GGA-PBEsol predicts that AuAgLa₂ [#31] has a mixing energy relative to LaAu and LaAg in the Pnma structure of -3.389 meV/atom.